First-principles data

glassy Ge₀.₃₄S₀.₆₆ by r2SCAN with HSE06's shift (remark: a learned potential made the glass; this method failed a lab check: Tauc gap, between like materials) -> calculated Tauc gap 2.42 eV
glassy Zr₀.₅₄Al₀.₂₃Sc₀.₂₃O₁.₇₇ by r2SCAN with HSE06's shift (remark: a learned potential made the glass) -> calculated Tauc gap 5.23 eV, refractive index at 633 nm 2.079